DFT results

ZnHfBi (P4/nmm, no. 129) by PET-OMat-S (machine-learned potential) -> Voigt–Reuss–Hill shear modulus 22.63 GPa, Hill-averaged Young's modulus 60.94 GPa, stiffness matrix element C11 83.34 GPa, stiffness matrix element C12 62.57 GPa, stiffness matrix element C13 50.82 GPa, stiffness matrix element C33 99.74 GPa